Formula	Symmetry	Method	Aggregate shear-wave velocity VS [km/s]	ΘD (elastic) [K]
PbSrBaF6	Imm2	r2SCAN meta-GGA	2.186	279.9
BeZn2Te2Se	Cm	r2SCAN meta-GGA	2.380	271.0
Al5Cu3Co	I-4m2	GGA-PBEsol	2.804	380.4
GdPd2Ga3	P6/mmm	HSE06 hybrid DFT	2.644	336.9
Ca5SrSe6	C2/m	GGA-PBEsol	2.875	319.9
TiRu2Co2Rh3	Pmm2	PET-OMat-S (machine-learned potential)	3.016	421.8
MnPdCaGe2	I-4m2	GGA-PBEsol	2.424	308.6
ordered CuInSe1.5S0.5	C2	PET-OMat-S (machine-learned potential)	2.017	232.1
Al2Fe3Ge	P6_3/mmc	GGA-PBEsol	3.389	487.0
Zn3HgSe2Te2	Cm	PET-OMAD-S (machine-learned potential)	1.829	204.5
Bi2La8AsP3Te2	C2/m	PET-OMAD-S (machine-learned potential)	1.843	196.7
Ti8Cd2CuAg	Pmm2	GGA-PBEsol	2.450	321.1